DFT results

[DFT-PBEsol] Mg₃SOSe (Cc): computed band gap = 1.61 eV
[DFT (LDA)] Al₃GaGeO₈ (Cm) (remark: doubtful: it includes the strain energy of another functional's geometry): ΔH_mix relative to Ga₄GeO₈ (C2/m) and Al₄GeO₈ (C2/m) = 5.537 meV/atom
[PBEsol+DMFT] tetragonal dichromium boride: largest paramagnetic-state d-shell local moment at long times = 0.216 Bohr magnetons, maximum short-time (τ = 0) d-shell moment = 1.911 Bohr magnetons, mass enhancement m*/m = 1.254
[DFT-PBEsol] SrAuPdSi₂ (I4̄m2): product of resistivity and electron mean free path in the ab plane = 13.76 10⁻¹⁶ Ω m², ρλ along the c-axis = 10.82 10⁻¹⁶ Ω m², ν_VRH = 0.299, polycrystalline longitudinal sound velocity = 4.598 km/s, transverse acoustic velocity vT in polycrystalline form = 2.460 km/s, Debye characteristic temperature from elastic data = 308.3 K
[DFT-HSE06] RbErTe₂ (R3̄m), same cell size and shape as KErTe₂ (remark: doubtful): computed band gap = 1.98 eV
[DFT-r2SCAN] Mg₂Cd₄SeSTe₄ (Cm): cell volume per atom = 31.6 Å^3/atom
[vdW-DF3-opt1] NaLi₃HfS₄ (P4̄3m): E_form = -1.45 eV per atom
[SevenNet-l3i5 (machine-learned potential)] Ti₄CuAl₃ (P3m1): Voigt–Reuss–Hill shear modulus = 18.54 GPa, E_Hill = 52.44 GPa, elastic modulus C11 = 112.5 GPa, elastic modulus C12 = 94.61 GPa, elastic modulus C13 = 87.30 GPa, elastic modulus C33 = 157.6 GPa
[DFT-PBEsol] Li₂MgBr₃Cl (Amm2): cell volume per atom = 22.1 Å^3/atom
[PBEsol+DMFT] NiPt3 (Pmmm): computed band gap = 0.00 eV
[DFT-r2SCAN] Pb₅SnS₄Se₂ (P3̄m1): cell volume per atom = 27.2 Å^3/atom
[DFT (LDA)] BeHgGe2As4 (I-42m): average DOS within approximately ±0.2 eV of the Fermi level = 0.083 states/eV per atom